Computed values

a-InGaZnO₄ (low density, 4.75 g/cc), O atom (bonded to 2 In, 1 Ga and 1 Zn; 3.09 Å from the defect) at an O vacancy holding one H (charge +1; as H on metal; the missing O was bonded to 2 In and 1 Ga; nearest metals Ga at 1.8 Å, In at 2.3 Å, In at 2.7 Å, Zn at 3.2 Å and In at 3.5 Å) by HSE06 on r²SCAN geometries (remark: such values missed their lab check; a learned potential made the glass) -> quadrupole coupling C_Q of ¹⁷O -2.33 MHz